DFT results

amorphous In2O3, O atom (bonded to 4 In; 3.82 Å from the defect) at interstitial H (charge +1; as a hydroxyl; nearest metals In at 2.9 Å, In at 2.9 Å, In at 2.9 Å, In at 3.1 Å and In at 3.1 Å) by r²SCAN (remark: such values missed their lab check; a learned potential made the glass) -> ¹⁷O quadrupole coupling C_Q (eQV_zz/h) -2.22 MHz, electric field gradient asymmetry parameter 0.88